Simulation summary

NdBr3 (space group Cmcm), sheet, 1 layer by rVV10 → hole effective mass mh* harmonically averaged over directions 1.283 m_e, maximum site-projected spin moment 3.044 Bohr magnetons
Cu2PS4 (space group I-42m, No. 121), Se dopant on a P site (Se_P), 1 in 8 by r²SCAN → substitutional energy 2.66 eV
Sc4Ir3Ag (space group R-3m, No. 166), neutral Ag-on-Ir antisite (Ag_Ir) (14-fold site), 32-atom cell by r²SCAN → mean outward relaxation of the nearest neighbours around the defect 0.033 Å, largest displacement of a host atom 0.088 Å
TaW5Mo (010) surface (space group Fmm2, No. 42), 11.2 Å film by r2SCAN+SOC → N(E) within ~0.2 eV of EF 0.562 states/eV per atom
GaGeO3 (space group P-31m, No. 162) by PBEsol → static dielectric constant ε0 10.0
Ta5Ru (110) surface (space group P4/mmm, No. 123), 6.8 Å film by rev-vdW-DF2 → calculated band gap 0.00 eV
Co5NiCu2 (space group Pmm2, No. 25), neutral Co vacancy (V_Co) (next to 8 Co and 4 Cu), 32-atom cell, from the pure elements by PBEsol → E_form 1.62 eV
YScAu2Ga2 (space group P-3m1, No. 164) by r²SCAN → heat of formation -0.87 eV per atom